Computed values

Ca3Al2Si3O12 in Ia-3d (at 300 K) was studied in r2SCAN, where its heat-carrier mean free path (median) equals 70 nm, its median v_g (heat carriers) equals 5.2 km s⁻¹ and its median lifetime of heat-carrying phonons equals 14 ps.
Mn2FeP3O12 in No. 15 (at 300 K) was studied in r²SCAN+U, where its heat-carrier mean free path (median) equals 3.2 nm, its median v_g (heat carriers) equals 2.7 km s⁻¹ and its median lifetime of heat-carrying phonons equals 1.3 ps.
Rh2Ca3Ge3O12 garnet (at 300 K) was studied in r2SCAN, where its heat-carrier mean free path (median) equals 68 nm, its median v_g (heat carriers) equals 3.4 km s⁻¹ and its median lifetime of heat-carrying phonons equals 16 ps.
Cs2LiNdB2O6 in No. 57 (at 300 K) was studied in r2SCAN, where its heat-carrier mean free path (median) equals 7.0 nm, its median v_g (heat carriers) equals 1.6 km s⁻¹ and its median lifetime of heat-carrying phonons equals 4.5 ps.
Within r2SCAN, Al2Ca3Ge3O12 garnet (at 300 K) is found to have a heat-carrier mean free path (median) of 95 nm, a median v_g (heat carriers) of 4.4 km s⁻¹ and a median lifetime of heat-carrying phonons of 23 ps.
Within r2SCAN, AgRu(SO4)2 in C2/m (at 300 K) is found to have a heat-carrier mean free path (median) of 2.2 nm and a median lifetime of heat-carrying phonons of 0.96 ps.
VSbO5 in No. 15 (at 600 K) was studied in r2SCAN, where its heat-carrier mean free path (median) equals 4.4 nm, its median v_g (heat carriers) equals 2.8 km s⁻¹ and its median lifetime of heat-carrying phonons equals 1.6 ps.
Within r²SCAN+rVV10, YO4N in No. 54 (at 300 K) is found to have a heat-carrier mean free path (median) of 6.9 nm and a median lifetime of heat-carrying phonons of 2.6 ps.
Ce3Au3Bi4 in I-43d (at 600 K) was studied in r²SCAN+rVV10, where its heat-carrier mean free path (median) equals 26 nm, its median v_g (heat carriers) equals 1.6 km s⁻¹ and its median lifetime of heat-carrying phonons equals 15 ps.
Within r2SCAN, skutterudite IrAs3 (at 300 K) is found to have a heat-carrier mean free path (median) of 190 nm, a median v_g (heat carriers) of 3.0 km s⁻¹ and a median lifetime of heat-carrying phonons of 57 ps.
CdCsP3O9 in No. 62 (at 300 K) was studied in r2SCAN, where its heat-carrier mean free path (median) equals 13 nm and its median lifetime of heat-carrying phonons equals 4.8 ps.
moganite-type AlPO4 (at 300 K) was studied in r2SCAN, where its heat-carrier mean free path (median) equals 29 nm, its median v_g (heat carriers) equals 2.9 km s⁻¹ and its median lifetime of heat-carrying phonons equals 9.3 ps.
Within r2SCAN, ScRb2Si4O10F in No. 87 (at 300 K) is found to have a heat-carrier mean free path (median) of 3.3 nm and a median lifetime of heat-carrying phonons of 2.2 ps.
CdC2O4 in No. 14 (at 300 K) was studied in r2SCAN, where its heat-carrier mean free path (median) equals 17 nm.
zabuyelite (Li2CO3) in No. 15 (at 300 K) was studied in r2SCAN, where its heat-carrier mean free path (median) equals 27 nm and its median lifetime of heat-carrying phonons equals 6.7 ps.
Tl2B12H12 in Fm-3 (at 300 K) was studied in r2SCAN, where its heat-carrier mean free path (median) equals 12 nm, its median v_g (heat carriers) equals 1.3 km s⁻¹ and its median lifetime of heat-carrying phonons equals 10 ps.